First-principles data

[r2SCAN+rVV10] Si4O5N2 with an amorphous structure, one H2O molecule, at one cell's lowest site, centred 2.36 Å from the nearest atom of the undisturbed glass, closest contact H to O 1.34 Å, at rest (remark: a learned potential made the glass; bonds of the glass change; for the intact gas, which may also react with the glass): harmonic vibrational frequency of the guest's 7th highest mode with the glass atoms frozen = 650 cm^-1, harmonic vibrational frequency of the guest's 8th highest mode with the glass atoms frozen = 310 cm^-1, harmonic vibrational frequency of the guest's 9th highest mode with the glass atoms frozen = 260 cm^-1
[r2SCAN+rVV10] borophosphosilicate glass (Si28B6P4O75, B:P:Si = 3:2:14), one N2 molecule, at one cell's bottleneck, in a ring of 7 Si, 1 B, 3 P and 11 O atoms, centred 2.39 Å from the nearest atom of the undisturbed glass, closest contact N to O 2.58 Å, at the transition state (remark: the glass is a bond-switching model): highest harmonic vibrational wavenumber of the guest in the rigid glass = 2490 cm^-1, 2nd highest harmonic normal-mode frequency of the gas species with the glass network fixed = 270 cm^-1, harmonic wavenumber ν̃ of the 3rd highest guest mode in a rigid glass matrix = 250 cm^-1, harmonic vibrational frequency of the guest's 4th highest mode with the glass atoms frozen = 140 cm^-1, harmonic vibrational frequency of the guest's 5th highest mode with the glass atoms frozen = 120 cm^-1
[r2SCAN+rVV10] organosilica glass (SiCOH) with equimolar CH3 and Si (model composition Si22C22O33H66), one CH4 molecule, at one cell's lowest site, centred 2.07 Å from the nearest atom of the undisturbed glass, closest contact H to H 2.50 Å, at rest (remark: the glass is a bond-switching model): highest harmonic vibrational wavenumber of the guest in the rigid glass = 3140 cm^-1, 2nd highest harmonic normal-mode frequency of the gas species with the glass network fixed = 3130 cm^-1, harmonic wavenumber ν̃ of the 3rd highest guest mode in a rigid glass matrix = 3120 cm^-1, harmonic vibrational frequency of the guest's 4th highest mode with the glass atoms frozen = 3010 cm^-1, harmonic vibrational frequency of the guest's 5th highest mode with the glass atoms frozen = 1550 cm^-1, harmonic vibrational frequency of the guest's 6th highest mode with the glass atoms frozen = 1540 cm^-1
[r2SCAN+rVV10] Si27C18O45H54 model of organosilicate glass (SiCOH) with a methyl-to-silicon ratio of 2:3, one Ar atom, at one cell's lowest site, centred 2.81 Å from the nearest atom of the undisturbed glass, closest contact Ar to H 2.90 Å, at rest (remark: the glass is a bond-switching model): highest harmonic vibrational wavenumber of the guest in the rigid glass = 90 cm^-1, 2nd highest harmonic normal-mode frequency of the gas species with the glass network fixed = 60 cm^-1, harmonic wavenumber ν̃ of the 3rd highest guest mode in a rigid glass matrix = 50 cm^-1
[r2SCAN+rVV10] normal-density amorphous SiO2 generated by bond switching, one H2O molecule, at one cell's bottleneck, in a ring of 8 Si and 8 O atoms, centred 2.4 Å from the nearest atom of the undisturbed glass, closest contact H to O 1.85 Å, at the transition state (remark: the glass is a bond-switching model): harmonic vibrational frequency of the guest's 7th highest mode with the glass atoms frozen = 260 cm^-1, harmonic vibrational frequency of the guest's 8th highest mode with the glass atoms frozen = 200 cm^-1
[r2SCAN+rVV10] hydrogenated amorphous carbon (a-C:H) with 36% H (modelled as C96H54), one triplet O2 molecule, at one cell's bottleneck, in a ring of 26 C atoms, centred 1.43 Å from the nearest atom of the undisturbed glass, closest contact O to H 1.70 Å, at the transition state (remark: the glass is a bond-switching model; the search can miss sites where the gas takes an electron or reacts): highest harmonic vibrational wavenumber of the guest in the rigid glass = 1430 cm^-1, 2nd highest harmonic normal-mode frequency of the gas species with the glass network fixed = 400 cm^-1, harmonic wavenumber ν̃ of the 3rd highest guest mode in a rigid glass matrix = 320 cm^-1, harmonic vibrational frequency of the guest's 4th highest mode with the glass atoms frozen = 210 cm^-1, harmonic vibrational frequency of the guest's 5th highest mode with the glass atoms frozen = 150 cm^-1
[r2SCAN+rVV10] hydrogenated amorphous SiCN with 21 atomic percent hydrogen (simulated as Si46N32C26H28), one H2O molecule, at one cell's lowest site, centred 2.06 Å from the nearest atom of the undisturbed glass, closest contact H to N 1.80 Å, at rest (remark: the glass is a bond-switching model; for the intact gas, which may also react with the glass): highest harmonic vibrational wavenumber of the guest in the rigid glass = 3790 cm^-1, 2nd highest harmonic normal-mode frequency of the gas species with the glass network fixed = 3090 cm^-1, harmonic wavenumber ν̃ of the 3rd highest guest mode in a rigid glass matrix = 1600 cm^-1, harmonic vibrational frequency of the guest's 4th highest mode with the glass atoms frozen = 900 cm^-1, harmonic vibrational frequency of the guest's 5th highest mode with the glass atoms frozen = 520 cm^-1, harmonic vibrational frequency of the guest's 6th highest mode with the glass atoms frozen = 420 cm^-1
[r2SCAN+rVV10] organosilicate glass (SiCOH) with CH3/Si = 1/3 (Si30C10O55H30 model), one CH4 molecule, at one cell's bottleneck, centred 1.69 Å from the nearest atom of the undisturbed glass, closest contact H to H 1.99 Å, at the transition state (remark: the glass is a bond-switching model; a lower path may be missing): harmonic vibrational frequency of the guest's 7th highest mode with the glass atoms frozen = 1340 cm^-1, harmonic vibrational frequency of the guest's 8th highest mode with the glass atoms frozen = 1330 cm^-1, harmonic vibrational frequency of the guest's 9th highest mode with the glass atoms frozen = 1320 cm^-1, harmonic vibrational frequency of the guest's 10th highest mode with the glass atoms frozen = 410 cm^-1, harmonic vibrational frequency of the guest's 11th highest mode with the glass atoms frozen = 310 cm^-1, harmonic vibrational frequency of the guest's 12th highest mode with the glass atoms frozen = 260 cm^-1
[r2SCAN+rVV10] a-SiC:H with 42 at.% H (modeled as Si40C44H60), one N2 molecule, at one cell's bottleneck, in a ring of 9 Si and 9 C atoms, centred 1.51 Å from the nearest atom of the undisturbed glass, closest contact N to H 1.86 Å, at the transition state (remark: the glass is a bond-switching model; the top is approximate, as no saddle converged): highest harmonic vibrational wavenumber of the guest in the rigid glass = 2430 cm^-1, 2nd highest harmonic normal-mode frequency of the gas species with the glass network fixed = 320 cm^-1, harmonic wavenumber ν̃ of the 3rd highest guest mode in a rigid glass matrix = 290 cm^-1, harmonic vibrational frequency of the guest's 4th highest mode with the glass atoms frozen = 220 cm^-1, harmonic vibrational frequency of the guest's 5th highest mode with the glass atoms frozen = 170 cm^-1
[r2SCAN+rVV10] Si40O40N18C10H14 model of amorphous SiOCN with 11 at.% hydrogen, one NH3 molecule, at one cell's lowest site, centred 2.4 Å from the nearest atom of the undisturbed glass, closest contact H to O 2.04 Å, at rest (remark: the glass is a bond-switching model): highest harmonic vibrational wavenumber of the guest in the rigid glass = 3530 cm^-1, 2nd highest harmonic normal-mode frequency of the gas species with the glass network fixed = 3490 cm^-1, harmonic wavenumber ν̃ of the 3rd highest guest mode in a rigid glass matrix = 3370 cm^-1, harmonic vibrational frequency of the guest's 4th highest mode with the glass atoms frozen = 1630 cm^-1, harmonic vibrational frequency of the guest's 5th highest mode with the glass atoms frozen = 1620 cm^-1, harmonic vibrational frequency of the guest's 6th highest mode with the glass atoms frozen = 1300 cm^-1
[r2SCAN+rVV10] hydrogenated amorphous Si network (H12Si108) in which 10% of the atoms are H, one CH4 molecule, at one cell's lowest site, centred 2.09 Å from the nearest atom of the undisturbed glass, closest contact H to H 2.06 Å, at rest (remark: a learned potential made the glass): harmonic vibrational frequency of the guest's 13th highest mode with the glass atoms frozen = 190 cm^-1, harmonic vibrational frequency of the guest's 14th highest mode with the glass atoms frozen = 160 cm^-1
[r2SCAN+rVV10] HfSiO4 with an amorphous structure, one Ar atom, at one cell's lowest site, centred 2.76 Å from the nearest atom of the undisturbed glass, closest contact Ar to O 2.81 Å, at rest (remark: a learned potential made the glass): highest harmonic vibrational wavenumber of the guest in the rigid glass = 150 cm^-1, 2nd highest harmonic normal-mode frequency of the gas species with the glass network fixed = 130 cm^-1, harmonic wavenumber ν̃ of the 3rd highest guest mode in a rigid glass matrix = 70 cm^-1
[r2SCAN+rVV10] amorphous Y2O3, one H2O molecule, at one cell's lowest site, centred 2.41 Å from the nearest atom of the undisturbed glass, closest contact H to O 1.55 Å, at rest (remark: a learned potential made the glass; for the intact gas, which may also react with the glass): highest harmonic vibrational wavenumber of the guest in the rigid glass = 3160 cm^-1, 2nd highest harmonic normal-mode frequency of the gas species with the glass network fixed = 2660 cm^-1, harmonic wavenumber ν̃ of the 3rd highest guest mode in a rigid glass matrix = 1590 cm^-1, harmonic vibrational frequency of the guest's 4th highest mode with the glass atoms frozen = 1080 cm^-1, harmonic vibrational frequency of the guest's 5th highest mode with the glass atoms frozen = 940 cm^-1, harmonic vibrational frequency of the guest's 6th highest mode with the glass atoms frozen = 730 cm^-1
[r2SCAN+rVV10] amorphous SiO2 with one OH group per six Si atoms (Si36O75H6 model), one N2 molecule, at one cell's bottleneck, centred 0.96 Å from the nearest atom of the undisturbed glass, closest contact N to H 2.12 Å, at the transition state (remark: the glass is a bond-switching model; the barrier is only a lower bound for its path): highest harmonic vibrational wavenumber of the guest in the rigid glass = 2500 cm^-1, 2nd highest harmonic normal-mode frequency of the gas species with the glass network fixed = 240 cm^-1, harmonic wavenumber ν̃ of the 3rd highest guest mode in a rigid glass matrix = 220 cm^-1, harmonic vibrational frequency of the guest's 4th highest mode with the glass atoms frozen = 120 cm^-1, harmonic vibrational frequency of the guest's 5th highest mode with the glass atoms frozen = 90 cm^-1
[r2SCAN+rVV10] GeS2 with an amorphous structure, one H2 molecule, at one cell's lowest site, centred 3.12 Å from the nearest atom of the undisturbed glass, closest contact H to S 2.98 Å, at rest (remark: a learned potential made the glass): highest harmonic vibrational wavenumber of the guest in the rigid glass = 4310 cm^-1, 2nd highest harmonic normal-mode frequency of the gas species with the glass network fixed = 300 cm^-1, harmonic wavenumber ν̃ of the 3rd highest guest mode in a rigid glass matrix = 250 cm^-1, harmonic vibrational frequency of the guest's 4th highest mode with the glass atoms frozen = 230 cm^-1, harmonic vibrational frequency of the guest's 5th highest mode with the glass atoms frozen = 230 cm^-1, harmonic vibrational frequency of the guest's 6th highest mode with the glass atoms frozen = 190 cm^-1
[r2SCAN+rVV10] hydrogenated amorphous silicon nitride (a-SiN:H, 20 at.% H, Si44N62H26 supercell), one CO molecule, at one cell's bottleneck, centred 1.47 Å from the nearest atom of the undisturbed glass, closest contact C to H 1.99 Å, at the transition state (remark: the glass is a bond-switching model; for the intact gas, which may also react with the glass; what the saddle joins is unconfirmed): highest harmonic vibrational wavenumber of the guest in the rigid glass = 2000 cm^-1, 2nd highest harmonic normal-mode frequency of the gas species with the glass network fixed = 420 cm^-1, harmonic wavenumber ν̃ of the 3rd highest guest mode in a rigid glass matrix = 350 cm^-1, harmonic vibrational frequency of the guest's 4th highest mode with the glass atoms frozen = 290 cm^-1, harmonic vibrational frequency of the guest's 5th highest mode with the glass atoms frozen = 250 cm^-1